{"formula": "dangling bond on an As atom back-bonded to one As, one Ga and one In, near the interface between Al₂O₃ and In₀.₅Ga₀.₅As(001) terminated by As", "case": "1.4 Å into the In0.5Ga0.5As from interface 2, the lower As-terminated (001) face of In0.5Ga0.5As against Al2O3, total charge 0, reaction: As-H + H2O → As-OH + H2", "xc": "HSE06 hybrid DFT", "remark": "one path at one site in one model; an end point may not be fully relaxed; may include a change elsewhere in the stack; more than one step, with one saddle converged; the path dips below its start; not checked against measurements", "energy barrier from the initial state to the transition state [eV]": 1.86}
{"formula": "near-interface Si dangling bond with three Si back-bonds at SiO₂/Si(001)", "case": "0.7 Å into the Si from interface 2, total charge -1, reaction: Si-H + H in a bond of the channel → bare Si + H2", "xc": "HSE06 hybrid DFT", "remark": "one path at one site in one model; the bonds that change differ from those named; this method missed its lab check", "energy barrier from the initial state to the transition state [eV]": 0.84, "reverse barrier [eV]": 0.99, "ΔE = E_final − E_initial [eV]": -0.15}
{"formula": "Ga dangling bond back-bonded to three N atoms near the SiO₂/GaN(1-100) interface", "case": "0.7 Å into the GaN from interface 1, total charge +1, reaction: Ga-H + H on an anion → bare Ga + H2", "xc": "HISS", "remark": "one path at one site in one model; the H2 is bound to the site; not checked against measurements", "energy barrier from the initial state to the transition state [eV]": 0.36, "reverse barrier [eV]": 0.09, "ΔE = E_final − E_initial [eV]": 0.27}
{"formula": "a C dangling bond (backed by three Si) near the interface of SiO2 on the polar faces of 4H-SiC (model 2)", "case": "0.8 Å into the 4H-SiC from interface 2, the C face, (000-1), of 4H-SiC against SiO2, total charge 0, reaction: C• + H2 → C-H + H", "xc": "HISS", "remark": "one path at one site in one model; the start is hardly a minimum; the same calculation in HSE06 missed its lab check", "energy barrier from the initial state to the transition state [eV]": 0.10, "ΔE = E_final − E_initial [eV]": -0.24}
{"formula": "Si•(Si₂Ge) dangling bond near the SiO₂/Si₀.₇₅Ge₀.₂₅(110) interface with the Si₀.₇₅Ge₀.₂₅ held to the Si in-plane lattice", "case": "0.8 Å into the Si0.75Ge0.25 from interface 2, total charge 0, reaction: Si-H → bare Si + H in a nearby bond", "xc": "HSE06 hybrid DFT", "remark": "one path at one site in one model; more than one step, with one saddle converged; this method missed its lab check", "energy barrier from the initial state to the transition state [eV]": 2.71}